| compound | symmetry | case | theory | calculated E$_{g}$ [eV] | observed |
|---|---|---|---|---|---|
| chalcopyrite ZnSnP2 | I-42d | +1.6% biaxial strain in the (100) plane | PBEsol | 0.62 | unstrained ZnSnP2 (I-42d): band gap 1.66 eV (298 K, direct) |